DFT results

According to PBEsol, Mg2Au9Ag [P4/mmm] has a density of states within about 0.4 eV of the Fermi level of 0.296 states/eV per atom. At the HSE06 level, a neutral Rh-site vacancy in tetragonal RhSrGe₂Si [I4mm, No. 107] (45-atom cell) shows a density of states within about 0.4 eV of the Fermi level of 0.293 states/eV per atom. At the PBEsol level, a neutral Pt-site vacancy (site 1 of 5) in tetragonal ZnPt₁₄V [P4/mmm, No. 123] (32-atom cell) shows a density of states within about 0.4 eV of the Fermi level of 1.054 states/eV per atom. At the LDA level, tetragonal GaAl₅Ni₄Pt₂ [I4mm, No. 107] (far pair) shows a density of states within about 0.4 eV of the Fermi level of 0.404 states/eV per atom. At the r2SCAN level, orthorhombic Pb₄Ca₂Eu [Immm, No. 71] shows a density of states within about 0.4 eV of the Fermi level of 0.801 states/eV per atom, a spin polarisation near the Fermi level of 46.18 % and a largest spin moment on one atom of 7.010 μB. At the HSE03 level, Si substituting for Al (4-fold site) in monoclinic Al₂Zr₂Hf₂C₅ [Cm, No. 8] (1 in 6) shows a density of states within about 0.4 eV of the Fermi level of 0.227 states/eV per atom. At the PBEsol level, Ba substituting for Ca in monoclinic TaCaSr₂O₆ [P2₁/c, No. 14] (1 in 4) shows a density of states within about 0.4 eV of the Fermi level of 0.826 states/eV per atom. According to r2SCAN, Hg substituting for Zn (site 2 of 3) in Sr2Zn4In3Ge [C222] (1 in 12) has a density of states within about 0.4 eV of the Fermi level of 0.341 states/eV per atom. According to vdW-DF3-opt1, In substituting for Pb (site 2 of 2) in rhombohedral Pb₂IrLiO₆ [R3, No. 146] (1 in 8) has a density of states within about 0.4 eV of the Fermi level of 0.388 states/eV per atom. According to SG4, tetragonal Sn₃ZnPt₄Ca₂ [P-4m2, No. 115] has a density of states within about 0.4 eV of the Fermi level of 0.519 states/eV per atom. According to r2SCAN-L, tetragonal YLaPo₂ [P4/mmm, No. 123] has a density of states within about 0.4 eV of the Fermi level of 0.762 states/eV per atom. At the PBEsol level, triclinic Pt₅CaSb [P-1, No. 2] shows a density of states within about 0.4 eV of the Fermi level of 0.612 states/eV per atom. According to WC, Y3CuZn2 [P4/mmm] has a density of states within about 0.4 eV of the Fermi level of 0.880 states/eV per atom. According to MS-B86bl, VS [Pnma] has a density of states within about 0.4 eV of the Fermi level of 0.811 states/eV per atom. According to PBEsol, Ag substituting for Cu (5-fold site) in α-V₂Cu₃O₈ (1 in 6) (remark: doubtful: the moment doesn't fit the electron count, so bands are partly filled on this k-mesh) has a density of states within about 0.4 eV of the Fermi level of 0.327 states/eV per atom, a spin polarisation near the Fermi level of -14.63 %, a net spin moment of the cell of 3.339 μB and a largest spin moment on one atom of 0.546 μB. At the HISS level, Hf substituting for Ca in Ba3CaAu [R-3m] (1 in 7) shows a density of states within about 0.4 eV of the Fermi level of 1.162 states/eV per atom. At the r2SCAN level, trigonal MoTa₂Si₂C₅ [P3m1, No. 156] shows a density of states within about 0.4 eV of the Fermi level of 0.412 states/eV per atom. According to r2SCAN, a neutral Ni vacancy (site 2 of 3) in MgNi2O4 [C2/m] (28-atom cell) (remark: doubtful: the cell isn't fully relaxed) has a density of states within about 0.4 eV of the Fermi level of 0.173 states/eV per atom, a spin polarisation near the Fermi level of 32.00 %, a net spin moment of the cell of 4 μB and a largest spin moment on one atom of 1.632 μB. According to HISS, a neutral Al antisite on the Ir site in cubic AlRhIrMg [F-43m, No. 216] (32-atom cell) has a density of states within about 0.4 eV of the Fermi level of 0.165 states/eV per atom. According to r2SCAN, Mn substituting for Mg in tetragonal La₂MgN₂ [I4/mmm, No. 139] (1 in 5) has a density of states within about 0.4 eV of the Fermi level of 0.328 states/eV per atom, a spin polarisation near the Fermi level of -7.35 %, a net spin moment of the cell of 3.019 μB and a largest spin moment on one atom of 3.395 μB. According to r2SCAN, trigonal Mo₂WO₈ [P-3m1, No. 164] has a density of states within about 0.4 eV of the Fermi level of 0.273 states/eV per atom. At the r2SCAN+SOC level, a neutral Zn antisite on the Mo site in tetragonal ZnPd₆Mo [P4/mmm, No. 123] (32-atom cell) shows a density of states within about 0.4 eV of the Fermi level of 0.639 states/eV per atom. According to HSE06, tetragonal Al₃Ru₄Mo [I4/mmm, No. 139] has a density of states within about 0.4 eV of the Fermi level of 0.275 states/eV per atom. At the r2SCAN level, Li substituting for Cu in tetragonal Al₄CuTi [I4/mmm, No. 139] (1 in 4) shows a density of states within about 0.4 eV of the Fermi level of 0.760 states/eV per atom.